Computed values

When the reaction 1/2 O2(g) → O(surface) on initially unpassivated rhodium (111) surface with oxygen adsorbed to an areal density of 16.1 atoms/nm² (0.75 nm² cell) is calculated with RPBE//r2SCAN+rVV10 (remark: r2SCAN+rVV10 missed its lab check; r2SCAN+rVV10's magnetism here may be an artefact), the coverage-averaged reaction energy, 0 → this coverage is -0.78 eV and the mean energy change of the reaction on going from 12.1 nm⁻² to this coverage is 0.25 eV.
We ran rev-vdW-DF2 on the elementary step CH3CCH* → CH2CCH* + H* on the Al/Cu-terminated η2-CuAl(001) surface, with cell axes ordered b < c < a (remark: the barrier may be too low, as DFT didn't follow the whole path) and found that its C-H bond length in the transition state (breaking bond) is 2.02 Å, its ν‡ (magnitude of the imaginary frequency, fixed slab) is 235 cm-1, its net Bader charge on the adsorbate in the activated complex is -1.93 e and its ΔE_ZPE‡ for the forward reaction is -0.17 eV.
When the band of the O-H stretch of OH bonded to Ga (2 modes per cell) on OH/H2O-terminated GaN(0001) (3:1 ratio, all surface Ga atoms capped) (1.0 nm² cell) is calculated with DFT (PBEsol) (remark: not checked against measurements; the slab has an unscreened polarization field; another conformer than in r2SCAN+rVV10; rough, from few k-points), the per-cell infrared absorption intensity summed over x and y in the surface plane is 75 km/mol.
When a van der Waals heterostructure of monolayer SnSe2 on polar monolayer In2Te3 (α-In2Se3 structure) (2×2 on √3×√3 cells, rotated by 30°, the polar layer strained to fit, the polar layer's dipole away from SnSe2, which lies on its sixfold side) is calculated with r2SCAN+rVV10 (remark: not checked against measurements), the interlayer cohesive energy is 12.30 meV Å⁻², the interlayer gap Δz between the interfacial atomic planes is 3.550 Å, the out-of-plane electrostatic potential difference Δφ, vacuum above minus below is -1.009 V and the interfacial electron transfer from the polar layer to the SnSe2 layer is 1.63 ×10¹² cm⁻².
We ran HSE06 on r2SCAN geometries on a Zn atom (bonded to 4 O; to 5 O without the defect; 3.87 Å from the defect) at interstitial H (charge -1; as a hydroxyl; nearest metals Ga at 2.2 Å, Ga at 2.2 Å, Zn at 2.4 Å, Ga at 2.9 Å and Ga at 3.1 Å) in amorphous ternary oxide containing gallium and zinc in a mole ratio of 2 to 1 (remark: such values missed their lab check; a learned potential made the glass; metals trap two of the electrons) and found that its ⁶⁷Zn quadrupole coupling C_Q (eQV_zz/h) is 17.1 MHz.
When the complex formed by zirconium substituting for hafnium and niobium substituting for hafnium in monoclinic HfO2 (charge +1, atom: Nb with 7 O at 1.92 to 2.25 Å, part of the defect) is calculated with r2SCAN meta-GGA, the ground-state q_Bader(Nb) is 2.83 e.
We ran r2SCAN meta-GGA on a free-standing 2.04 nm diameter [100] nanowire of Ir (Fm-3m) (88 atoms per repeat, 300 K, current along the wire, by projection on atomic spheres) and found that its ballistic conductance projected onto the under-coordinated atoms, normalised to the total is 50.0 %.
We ran HISS on the complex formed by a vacancy on the silicon sublattice and boron substituting for carbon in 4H-SiC (on the hexagonal site of Si and the quasi-cubic site of C, net spin 2 μB at charge -1 and 1 μB at charge -2) (remark: the same atoms are lower as another defect; such values missed their lab check) and found that its vertical emission energy for radiative electron capture at charge state -1 is 0.48 eV, its vertical excitation energy from the defect level to the CBM, initial charge state -2 is 1.33 eV, its vertical PL energy, valence band hole captured by the defect at q = -2 is 2.35 eV and its vertical absorption energy for exciting a valence band electron to the defect at charge -1 is 3.20 eV.
We ran r2SCAN-D4/SMD//B3LYP-D4 with no outer waters on the reaction [Ru(OH)4(H2O)2] + C2H4O2 ⇌ [Ru(C2H3O2)(OH)3(H2O)2] + H2O in aqueous solution (ligand, in any protonation state: acetate) (remark: not checked against measurements, and ωB97M-V/SMD's mean absolute error on binding constants is 9.3 log units) and found that its log10(Keq) at T = 25 °C is 5.3.
When the reaction Ru(acac)2(CO)2* + O* → Ru(CH3C(O)CHC(CH2)O)(acac)(CO)2* + OH* on Ru(0001) precovered with 5.0 O per nm² (1.59 nm² cell, acac: acetylacetonate) is calculated with r2SCAN+rVV10//rev-vdW-DF2 (remark: the same calculation in rev-vdW-DF2 missed its lab check on clean surfaces' barriers), the activation energy relative to the separately adsorbed reactants is 1.11 eV.
We ran PBEsol on r2SCAN geometries on solute Al atoms in Ni3Si (#221) (rich limits set by the pure elements or spontaneous vacancies, ignoring other compounds) (remark: the same calculation in r2SCAN missed its lab check; this route is in doubt) and found that its equilibrium Ea for Ni-vacancy-assisted diffusion from the ground-state site, Ni-rich is 4.13 eV and its equilibrium activation energy Q for diffusion via Ni vacancies in the Si-rich limit, measured from its lowest-energy site is 1.97 eV.
We ran rev-vdW-DF2 on the reaction Co(Me-amd)* + H* → Co* + HMe-amd* on Co/Si-terminated CoSi2(110) (HMe-amd: N,N'-dimethylacetamidine, Me-amd: N,N'-dimethylacetamidinate) (remark: this method puts whole depositions too far uphill) and found that its energy of reaction with all species adsorbed separately is -0.23 eV.
When the complexation equilibrium [Ce(C5H7O2)(H2O)7]²⁺ + C5H7O2⁻ ⇌ [Ce(C5H7O2)2(H2O)4]⁺ + 3 H2O in water (ligand, in any protonation state: acetylacetonate) is calculated with ωB97M-V/C-PCM//B3LYP-D4 with no outer waters (remark: the same calculation in ωB97M-V/SMD missed its lab check), the log₁₀ K_bind (25 °C) is 14.3.
When the dissociation of adsorbed Hf(NH)Cl3 into adsorbed Hf(NH)Cl2 and Cl on the Hf/N-terminated HfN(100) surface is calculated with RPBE//rev-vdW-DF2 (remark: this method puts whole depositions too far uphill), the energy of reaction with all species adsorbed separately is 0.51 eV.
When interstitial O near the a-HfO2/a-InGaZnO4 interface (1.1 Å into the amorphous InGaZnO4 from interface 1, bonded to 1 Hf + 1 O + 1 Zn at charge +2, bonded to 2 In + 1 Zn at charge -2) is calculated with HSE06 hybrid DFT (remark: one site in one model; a metastable level; includes a wider rearrangement of the stack; the defect moves or rebonds away from this site; not converged with the cell's size; this method missed its lab check), the thermodynamic transition level (0/-1), energy below the conduction band minimum of amorphous InGaZnO4 is 1.47 eV, the defect level (0/-1) above EV of a-HfO2 is 0.89 eV and the thermodynamic transition level (0/-1), energy below the conduction band minimum of amorphous HfO2 is 4.66 eV.
When a Ga atom (bonded to 4 O; 2.69 Å from the defect) at interstitial H (charge -1; as H on metal; nearest metals Zn at 1.7 Å, Ga at 1.8 Å, Ga at 2.7 Å, Zn at 2.8 Å and Zn at 3.0 Å) in amorphous ternary oxide containing gallium and zinc in a mole ratio of 1 to 2 is calculated with LAK on r2SCAN geometries (remark: such values missed their lab check; a learned potential made the glass; usually not the lowest form at this charge; includes a lasting rearrangement of the glass), the C_Q (e²qQ/h) of ⁷¹Ga is 17.0 MHz.
We ran HSE06 hybrid DFT on technetium substituting for gallium in zinc-blende GaP (in its lowest form at each charge) (remark: not checked against measurements) and found that its relaxation volume of the defect with charge 0 is -2.7 Å³, its slope of the defect formation energy versus biaxial strain in the (001) plane (tensile positive) for charge state 0 is 17 meV/% and its strain derivative of the defect formation energy under uniaxial tension along [110], charge state 0 is 8 meV/%.
When a substitutional iridium impurity in cubic diamond (C) (net spin 0 μB at charge +1 and 1 μB at charge 0) is calculated with HISS (remark: such values missed their lab check), the emission FWHM at 0 K for electron capture in charge state +1 is 0.21 eV and the emission FWHM at 0 K for hole capture in charge state 0 is 0.24 eV.
When B diffusion along the coincidence interface of Rh(111) with Ti(0001) (matched at 16:13 surface cells, rotated by 13.9°, Ti strained by 1.6% and 1.6%) is calculated with RPBE (remark: the same calculation in r2SCAN missed its lab check; an idealized interface), the Em(B_i) along [-101] is 1.51 eV and the Em(B_i) along [1-21] is 1.51 eV.
We ran HSE06 hybrid DFT on Ga-on-Si substitutional defect near the amorphous SiO2/amorphous InGaZnO4 heterointerface (1.8 Å into the amorphous SiO2 from interface 2, at a site bonded to 4 O) (remark: one site in one model; involves a charge at which the stack's own anions bond to each other; not converged with the cell's size; this method missed its lab check) and found that its defect level (+1/-1) above EV of a-InGaZnO4 is 0.88 eV, its thermodynamic transition level (+1/-1), energy below the conduction band minimum of amorphous InGaZnO4 is 1.75 eV, its defect level (+1/-1) above EV of a-SiO2 is 1.92 eV and its thermodynamic transition level (+1/-1), energy below the conduction band minimum of amorphous SiO2 is 5.55 eV.
We ran ωB97M-V/SMD//B3LYP-D4 on the aqueous cleavage of the Si-N bond of SiF3-N(CH3)2 (a cluster model of SiCN) by HF2⁻ (3 further explicit waters, etchant at 1 mol/L, associative path) (remark: this method missed its lab check) and found that its relative Gibbs energy of intermediate 3 (adduct, 25 °C, separated reactants = 0) is -118.2 kJ mol⁻¹, its Gibbs free energy of the fourth transition state (Si-N bond cleavage) relative to the separated reactants at 25 °C is -59.9 kJ mol⁻¹ and its Gibbs energy ΔG of the post-reactive complex relative to the reactants at infinite separation (25 °C) is -129.4 kJ mol⁻¹.
When the reaction Si-CH3 + HBr → Si-Br + CH4 of one molecule with one Si-CH3 bond in amorphous SiC:H with a hydrogen content of 42 at.% (simulation cell Si40C44H60) (at one 1.89 Å bond picked as typical, with the attacked Si bonded to 3 C and 1 Si, and the leaving C to 3 H and 1 Si at angles of 107°, 107° and 119° to the bond) is calculated with rev-vdW-DF2 on r2SCAN+rVV10 geometries (remark: the same calculation in r2SCAN+rVV10 missed its lab check on reaction energies; the glass is a bond-switching model), the ΔEr (free gas + empty glass → reacted glass + free gaseous byproduct, < 0 if favorable) is -1.20 eV.
When gaseous SiCl2Br2 (name: dibromodichlorosilane) is calculated with binary-encounter-Bethe (BEB) theory on G0W0 levels//ωB97X-D3(BJ) (remark: not checked against measurements), the total electron-impact ionization cross section at 100 eV is 16.4 Å², the total electron-impact ionization cross section at 200 eV is 12.4 Å², the total electron-impact ionization cross section at 500 eV is 6.96 Å² and the total electron-impact ionization cross section at 1000 eV is 4.14 Å².
When substitutional Mn solute on the Au site at a coherent (111) twin boundary in Au (#225) is calculated with r2SCAN meta-GGA (remark: this method missed its lab check), the change in fault energy per 1% of sites, estimated for a dilute random solid solution is -0.1 mJ/m².